crystal, space group, case, method, result
InSe, -, "isolated sheet, +3% equibiaxial in-plane strain", PBE, average nearest-neighbor distance 2.713 Å; thickness d from the bottommost to the topmost atom 5.253 Å; distance from indium to the closest atom in its first coordination shell 2.713 Å; first-shell In bond distance (max.) 2.834 Å
trigonal Sn₂GeSeTe₂, P3m1, strained +3% in shear between [11̄00] and [0001], PBE, average nearest-neighbor distance 2.918 Å; distance from tin to the closest atom in its first coordination shell 2.866 Å; first-shell Sn bond distance (max.) 3.454 Å
Sc2GeSiO7, Cm, on the lattice of In2GeSiO7, PBEsol, average nearest-neighbor distance 1.779 Å; average distance from the Sc site to its 6 nearest neighbors 2.147 Å
hexagonal Ti₃Bi, P6₃/mmc, "+2% equibiaxial strain in (0001), other strain components zero", PBE, average nearest-neighbor distance 2.921 Å; distance from titanium to the closest atom in its first coordination shell 2.876 Å; first-shell Ti bond distance (max.) 3.245 Å